Calculated properties

CoNi2Cu3Sn2 [Pm, monoclinic], +1.5% [100] uniaxial strain / GGA-PBEsol / density of states N(E) averaged over approximately E_F ± 0.2 eV 0.602 states/eV per atom / total energy per atom referenced to zero strain 1.026 meV/atom / axial stress under uniaxial loading (tensile positive) 1.793 GPa
NbFeCoSi [F-43m, cubic], -1.5% [110] uniaxial strain / GGA-PBE / density of states N(E) averaged over approximately E_F ± 0.2 eV 0.295 states/eV per atom / average v_F 2.701 10⁵ m/s / spin polarisation of the electronic states near the Fermi level 89.45 % / maximum atom-resolved spin moment 1.052 Bohr magnetons
HfSeTe [P-6m2, hexagonal] / GGA-PBE / density of states N(E) averaged over approximately E_F ± 0.2 eV 0.325 states/eV per atom
Zr5Te2Se2 [C2/m, monoclinic], +2% equibiaxial strain in (100) / GGA-PBE / density of states N(E) averaged over approximately E_F ± 0.2 eV 0.619 states/eV per atom / total energy per atom referenced to zero strain 6.063 meV/atom / average of the two in-plane principal stresses (tension taken as positive) 1.986 GPa
IrTe2 [P-3m1], +1.5% uniaxial strain along [11-20] / GGA-PBE / density of states N(E) averaged over approximately E_F ± 0.2 eV 0.588 states/eV per atom / average v_F 5.740 10⁵ m/s
NbV [Pm-3m, cubic], lattice fixed to that of NbW / GGA-PBE / density of states N(E) averaged over approximately E_F ± 0.2 eV 1.982 states/eV per atom / average v_F 3.815 10⁵ m/s / maximum atom-resolved spin moment 0.000 Bohr magnetons
CoNiSn2 [Pmm2, orthorhombic], -1.2% [100] uniaxial strain / GGA-PBE / density of states N(E) averaged over approximately E_F ± 0.2 eV 0.528 states/eV per atom / average v_F 3.252 10⁵ m/s / spin polarisation of the electronic states near the Fermi level -48.45 % / maximum atom-resolved spin moment 0.548 Bohr magnetons / total energy per atom referenced to zero strain 0.058 meV/atom / axial stress under uniaxial loading (tensile positive) -0.453 GPa
LaNiLi [P-62m, hexagonal], -3.6% strain along [0001], no Poisson relaxation / PBE+SOC / density of states N(E) averaged over approximately E_F ± 0.2 eV 0.628 states/eV per atom
Pb7Si3 [R3m, rhombohedral] / r²SCAN / density of states N(E) averaged over approximately E_F ± 0.2 eV 0.406 states/eV per atom
NaLaRu2O6 [Imm2, orthorhombic] / GGA-PBEsol / density of states N(E) averaged over approximately E_F ± 0.2 eV 0.720 states/eV per atom / spin polarisation of the electronic states near the Fermi level -7.49 % / maximum atom-resolved spin moment 0.845 Bohr magnetons
LaY [P-6m2, hexagonal], +3.6% equibiaxial strain in (0001) / GGA-PBEsol (remark: doubtful) / density of states N(E) averaged over approximately E_F ± 0.2 eV 1.899 states/eV per atom / total energy per atom referenced to zero strain 16.29 meV/atom
Pd4GeTi [P-6m2, hexagonal] / GGA-PBEsol / density of states N(E) averaged over approximately E_F ± 0.2 eV 0.725 states/eV per atom
WMoTe4, sheet, biaxially strained in plane by -0.75% / GGA-PBE / density of states N(E) averaged over approximately E_F ± 0.2 eV 0.198 states/eV per atom
Fe2IrNi5 [I4/mmm, tetragonal], at p = 16 GPa / GGA-PBE (remark: doubtful) / density of states N(E) averaged over approximately E_F ± 0.2 eV 0.839 states/eV per atom
TiCrN2 [P3m1, trigonal], +1.5% strain along [0001], no Poisson relaxation / vdW-DF-cx / density of states N(E) averaged over approximately E_F ± 0.2 eV 0.659 states/eV per atom / average v_F 3.344 10⁵ m/s / spin polarisation of the electronic states near the Fermi level -16.88 % / maximum atom-resolved spin moment 2.138 Bohr magnetons
Ti2MoS4Se2, sheet, lattice fixed to that of W2MoS4Se2 / GGA-PBEsol / density of states N(E) averaged over approximately E_F ± 0.2 eV 0.593 states/eV per atom
NbMo2CrN4 [P-3m1, trigonal] / LAK / density of states N(E) averaged over approximately E_F ± 0.2 eV 0.443 states/eV per atom
C15 CaAl2 [Fd-3m, cubic] / r²SCAN / density of states N(E) averaged over approximately E_F ± 0.2 eV 0.403 states/eV per atom
C15 LaNi2 [Fd-3m, cubic], (001) biaxial strain, ε_∥ = -4.5%, ε_⊥ = 0 / GGA-PBEsol / density of states N(E) averaged over approximately E_F ± 0.2 eV 0.604 states/eV per atom / total energy per atom referenced to zero strain 58.02 meV/atom / average of the two in-plane principal stresses (tension taken as positive) -14.64 GPa
Mg3CO [Cmme, orthorhombic] / DFT-LDA / density of states N(E) averaged over approximately E_F ± 0.2 eV 0.080 states/eV per atom
FeB-type HfSi, (100) biaxial strain, ε_∥ = +2.4%, ε_⊥ = 0 / GGA-PBEsol / density of states N(E) averaged over approximately E_F ± 0.2 eV 0.227 states/eV per atom / average of the two in-plane principal stresses (tension taken as positive) 8.184 GPa
PtAu [Pm-3m] / r²SCAN / density of states N(E) averaged over approximately E_F ± 0.2 eV 0.767 states/eV per atom / average v_F 4.577 10⁵ m/s / modulus of rigidity (Hill average) 28.25 GPa / VRH-averaged elastic modulus E 80.99 GPa / total energy with respect to the CuPt structure type 100.7 meV/atom / VRH Poisson's ratio 0.433
InSn3 [Fm-3m, cubic] / r2SCAN+rVV10 / density of states N(E) averaged over approximately E_F ± 0.2 eV 0.572 states/eV per atom
Ag5CuSn2 [Pm], -0.5% uniaxial strain along [001] / RPBE / density of states N(E) averaged over approximately E_F ± 0.2 eV 0.253 states/eV per atom